Simulation summary

At the HSE06 hybrid DFT level, Fe3O4 (C2/m) shows a calculated least direct gap of 0.32 eV and a density of 5.13 g/cm³. In experiments on Fe3O4 (Fd-3m), the density is 5.18 g/cm³ (298 K).

At the r²SCAN+D4 level, SiTeS (P21/c) shows a calculated least direct gap of 2.30 eV.

According to HSE06 hybrid DFT, Na2LiSe3 (P1) has a calculated least direct gap of 1.55 eV, a density of 3.27 g/cm³ and an energy above competing phases of 40 meV/atom.

According to r²SCAN+rVV10, BaGa2Te4 (Cccm) has a calculated least direct gap of 0.89 eV.

According to HSE06 hybrid DFT, Ba4FeO5 (Pmmm) has a calculated least direct gap of 1.89 eV and a density of 5.99 g/cm³.

According to HSE06 hybrid DFT, SmCl2F (C2/c) (remark: 4f levels left out) has a calculated least direct gap of 6.30 eV.

At the r2SCAN meta-GGA level, BaSnF4 (P21/c) shows a calculated least direct gap of 4.69 eV.

According to HSE06 hybrid DFT, Na2Se (Pnma) has a calculated least direct gap of 2.66 eV.

According to HSE06 hybrid DFT, Li3Al2(PO4)3 (P1) has a calculated least direct gap of 7.19 eV.

According to HSE06 hybrid DFT, ordered Cs0.5Rb0.5PaSe3 (P4/mmm) has a calculated least direct gap of 1.56 eV.

According to HSE06 hybrid DFT, NaMgN (Pbcm) has a calculated least direct gap of 1.68 eV.

At the r2SCAN meta-GGA level, KBiF6 (P42/mcm) shows a calculated least direct gap of 3.88 eV.

At the HSE06 hybrid DFT level, Cs3SbS2F4 (P1) shows a calculated least direct gap of 2.53 eV.

At the HSE06 hybrid DFT level, AgSrF4 (I4/mcm) shows a calculated least direct gap of 3.21 eV.

According to HSE06 hybrid DFT, RbK4NaO3 (P4/nmm) has a calculated least direct gap of 3.16 eV.

At the HSE06 hybrid DFT level, TlAlTe2 (P21/c) shows a calculated least direct gap of 2.19 eV.